DFT results

CsInNpF$_6$ (P312, No. 149) by HSE06 -> calculated band gap 3.85 eV
TlTaS2 (P63/mmc) by HSE06 -> calculated band gap 0.00 eV
CeIrSiH (P4/nmm, No. 129) by r2SCAN -> calculated band gap 0.00 eV
SnAs2Te4 (Cmcm) by HSE06 -> calculated band gap 0.13 eV
C$_9$H$_6$FNO$_2$ (P2$_1$/c, No. 14) by HSE06 -> calculated band gap 3.98 eV
Rb$_2$SrCeO$_4$ (P2/m, No. 10) by HSE06 -> calculated band gap 4.06 eV
C20H8Cl2N4O4 (P21/c) by HSE06 -> calculated band gap 3.18 eV
SeS$_2$ (P1, No. 1) by HSE06 -> calculated band gap 2.10 eV
Rb3Mn2I2Br5 (I4/mmm) by r2SCAN+U+rVV10 -> calculated band gap 3.57 eV
C$_{40}$H$_{32}$N$_2$O$_4$ (P$\bar{1}$, No. 2) by HSE06 -> calculated band gap 4.80 eV
CsGaSbH (P3m1, No. 156) by HSE06 -> calculated band gap 1.35 eV
GaCrSe$_3$ (P2$_1$/m, No. 11) by HSE06 -> calculated band gap 1.53 eV
Sr6Ca2Mn5Fe3O24 (P2) by HSE06 -> calculated band gap 0.00 eV
Na$_3$GaCr$_2$Se$_6$ (C2/m, No. 12) by r2SCAN -> calculated band gap 1.23 eV
C$_7$H$_9$CuIN (C2/c, No. 15) by HSE06 -> calculated band gap 2.62 eV
Th(SO$_4$)(OH)$_2$ (Pnma, No. 62) by HSE06 -> calculated band gap 7.35 eV